{"compound": "InScGaAl2N5", "space_group": "Cm", "method": "DFT (LDA)", "remark": "doubtful: it includes the strain energy of another functional's geometry", "formation energy referenced to the Imm2 phases of InGa2Al2N5 and InSc2Al2N5 [meV atom⁻¹]": 14.20}